Simulation summary

r2SCAN+rVV10 run on charge-compensated Ga-doped tetragonal Hf₀.₅Zr₀.₅O₂ (P42/nmc) with Ga on 12.5% of cation sites and vacancies on 3.12% of O sites, 0 GPa, Hf₁₄Zr₁₄Ga₄O₆₂ quasirandom supercell, single configuration (remark: not checked against measurements; the tetragonal cell is distorted, and is tetragonal only on average) finished: shortest lattice parameter of the pseudocubic cell = 5.045 Å, pseudocubic lattice parameter b_pc, with a_pc ≤ b_pc ≤ c_pc = 5.071 Å, length of the longest pseudocubic cell edge = 5.141 Å
dielectric-dependent r2SCAN hybrid on r2SCAN geometries run on GaSb [F4̄3m], perfect 60° dislocation, Burgers vector 1/2⟨110⟩, line along ⟨110⟩, glide plane (111), core structure: Ga core: glide set, with a 5/7 ring and a single period; Sb core: glide set, with a 5/7 ring and its core atoms paired along the line, dipole array with cores 21 Å apart (remark: the same calculation in HSE06 missed its lab check) finished: highest occupied level relative to the bulk VBM, over both cores (bulk band gap 0.7 eV) = 0.14 eV, lowest unoccupied level relative to the bulk VBM (over both cores, bulk band gap 0.7 eV) = 0.45 eV
transition-state theory on rev-vdW-DF2//r2SCAN+rVV10 run on clean Mo(110) surface, reaction Mo(PhEt)2 → C16H19Mo* + H* (by C-H scission; Mo(PhEt)2 = bis(ethylbenzene)molybdenum), supercell area 1.12 nm², p_gas = 10 Pa (remark: this method missed its lab check on sticking probabilities; a lower path may exist; a structure isn't fully relaxed; crowded by its periodic images; the adsorbed molecule has a nearly broken bond) finished: log10 of the net turnover frequency in s⁻¹ at 150 °C, neglecting competing reactions = 4.2, log10 of the net turnover frequency in s⁻¹ at 250 °C, neglecting competing reactions = 4.1, log10 of the net turnover frequency in s⁻¹ at 350 °C, neglecting competing reactions = 4.1, log10 of the net turnover frequency in s⁻¹ at 450 °C, neglecting competing reactions = 4.0
HSE06 on r2SCAN geometries run on amorphous In-Ga-Zn oxide (In:Ga:Zn = 1:3:6), O atom (bonded to 1 In, 1 Ga and 2 Zn; 2.48 Å from the defect) at interstitial H (charge +1; as a hydroxyl; nearest metals Ga at 2.4 Å, Zn at 2.4 Å, Ga at 2.6 Å, In at 2.9 Å and Ga at 3.1 Å) (remark: such values missed their lab check; a learned potential made the glass) finished: ¹⁷O quadrupole coupling C_Q (eQV_zz/h) = 2.87 MHz
DD-PBE0 on HSE06 geometries run on wurtzite ZnO [P63mc], Ga on Zn's site next to a vacancy of Zn, charge 0, spin 1/2, about C1 symmetry, nucleus: Zn with 4 O at 1.94 to 2.00 Å, 2.0 Å from the atom with the most spin (remark: the isotropic part lacks core polarization) finished: isotropic hyperfine coupling constant of ⁶⁷Zn = -19.1 MHz, axial hyperfine parameter b(⁶⁷Zn) (where A∥ = a + 2b) = -1.86 MHz
a mean-field microkinetic model on rev-vdW-DF2 (worse than guessing on published processes) run on Rh(acac)(CO)₂/purge/HI/purge/H₂/purge sequence for thermal ALD of Rh on Rh(111), doses: 10 Pa for 2 s then 100 Pa for 10 s then 100 Pa for 10 s, with 5 s purges, acac: acetylacetonate (remark: this model missed its lab check; the model has no sink for the precursor's carbon, so any that stays limits growth; saturation is unsure, as dense layers rebuild the surface; by-products leave only because the model's crowding weakens their binding; unlimited, CVD-like growth from an endless supply of gas, with solid C favoured) finished: net number of Rh atoms deposited per unit area per cycle at 300 °C = 6.0 atoms/nm², net number of Rh atoms deposited per unit area per cycle at 400 °C = 51 atoms/nm²
DD-r2SCAN run on Si, Fᵢ, most stable configuration of each charge state finished: defect relaxation volume in charge state +1 at E_F = E_VBM = 13.5 Å3, relaxation volume in charge state +1 with the Fermi level at the conduction band minimum = 10.8 Å3, ∂E^f/∂ε_biax, (001) plane, tensile ε > 0, q = +1, E_F = VBM = -106 meV/%, rate of change of the formation energy with uniaxial-stress tensile strain along [110], q = +1, Fermi energy at the valence band edge, lowest value over orientations = -95 meV/%, max. dE_f/dε over orientations (uniaxial stress ∥ [110], tensile ε > 0, q = +1, E_F = E_VBM) = -4 meV/%
hybrid DFT (HSE06) run on B-Ta2O5 [C2/c], interstitial As (remark: a lower state may be missing; a less sure level; the host's gap is unsure; this method missed its lab check) finished: (+3/-1) CTL above the VBM = 3.72 eV, (+3/-1) CTL below the CBM = 1.04 eV